RPBE predicts that a regular Al-O bond near the interface of amorphous Al2O3 on amorphous SiO2 (0.6 Å into the amorphous Al2O3 from interface 1, total charge 0, reaction: among the atoms of Al-O + HF, a step that breaks Al-O, Al-O, Al-F and O-H and forms Al-F, Al-F, O-H and O-H) (remark: one path at one site in one model; a more direct path may be much lower; not checked against measurements) has a forward energy barrier of 2.54 eV and an E_TS − E_FS of 2.44 eV.
r2SCAN+rVV10 gives an O vacancy near the interface of Al2SiO5 on GaN(0001) (0.8 Å into the amorphous Al2SiO5 from interface 1, the Ga face, (0001), of GaN against Al2SiO5, total charge 0, reaction: the O vacancy + H2 → 2 H on its cations) (remark: one path at one site in one model; the reactants have a lower arrangement; not checked against measurements) a forward energy barrier of 0.38 eV and an energy of reaction (final minus initial state) of -0.79 eV.
RPBE predicts that an O vacancy near the interface of HfO2 on Si(001) (6.5 Å into the amorphous HfO2 from interface 1, the upper (001) face of Si against HfO2, total charge 0, reaction: the O vacancy + H2 → 2 H on its cations) (remark: one path at one site in one model; the start was held apart, and is no minimum; the H2 is bound to the site; a doubtful saddle; no saddle lies above both ends; not checked against measurements) has a forward energy barrier of 0.00 eV.
r2SCAN predicts that a Si dangling bond (backed by three Si, a centre of the Pb family) near the interface of SiO₂ on Si₀.₇₅Ge₀.₂₅(110) pseudomorphic to Si (0.7 Å into the Si0.75Ge0.25 from interface 2, total charge -1, reaction: Si-H + H in a bond of the channel → bare Si + H2) (remark: one path at one site in one model; the bonds that change differ from those named; a lower spin state wasn't relaxed; the same calculation in HSE06 missed its lab check) has a forward energy barrier of 0.89 eV and an E_TS − E_FS of 1.08 eV.